Simulation summary

Crystal, Symmetry, Case, Functional, Remark, Result
YCuSn, P63mc, -, r2SCAN, -, magnetic moment per atom 0.0 Bohr magnetons per atom
"MoS2, doped with 10^20.67 cm⁻³ Ta, grown at 1100 °C with anion share 0.85", -, -, VASP (PBEsol), an upper limit, base-10 logarithm of the compensating charge per cubic centimeter 12
TbMgNi, Cmcm, -, r2SCAN, 4f moments left out, magnetic moment per atom 0.0 Bohr magnetons per atom
tetragonal Sc2PoO2, I4/mmm, (001) slab, r2SCAN+rVV10, -, workfunction 5.1 eV
"Be/N co-doped BP (Be: 10^19 cm⁻³, N: 10^18.5 cm⁻³, growth temperature: 975 °C, anion share: 0.5)", -, -, VASP (PBEsol), -, log10 of the p-type carrier density in 1/cm³ 18.82; acceptor binding energy 0.0710 eV; log10 of the solid solubility limit in atoms/cm³ 15.38; chemical-potential supersaturation 1.39 eV
orthorhombic KNaMoO4, Fdd2, -, r2SCAN, -, energy gain on self-trapping of an excess electron 0.99 eV; energy of the self-trapped electron level below the conduction band edge 2.23 eV; energy level below the CBM of an electron self-trapped on Mo 2.23 eV
monoclinic CsAg3S2, C2/m, "element: Ag, temperature: 600, vacancies: 0", "PET-MAD, by classical dynamics", -, Arrhenius activation energy of Ag diffusivity in the defect-free lattice from MD with a universal interatomic potential 0.62 eV
Tm(SeO3)Cl, Pnma, -, r2SCAN, 4f levels left out, calculated electronic band gap 5.0 eV
"HfO2: polar orthorhombic HfO2 with 3 Si and 1 H added, and 3 Hf removed, in charge state −1, structure 6adc8f", -, -, our DFT code (PBEsol), -, energy relative to the starting structure -1.81 eV
orthorhombic ZrFe2CP, Cmcm, -, r2SCAN, -, magnetic moment per atom 0.0 Bohr magnetons per atom
Cu2Mg3S4, R-3m, P on S's site, "the study of a defect (r2SCAN, against HSE06's band edges)", -, "E_form (mid-gap Fermi level, growth conditions favoring the defect) 0.99 eV"
orthorhombic CaGdPd6, Pmma, -, r2SCAN, the magnetic order is undecided, largest local moment 7.02 μB; volume magnetization μ_0M 0.60 T; unsigned degree of spin polarisation at E_F 1 %; FM stabilisation energy against the most favourable competing order 0.0 meV per magnetic atom